When Mg$_{4}$PdHg$_{2}$ (R$\bar{3}$m, no. 166) is calculated with HSE06, the minimum optical phonon frequency ω$_{min}$ at the Γ point (imaginary modes negative) is 44.73 cm⁻¹.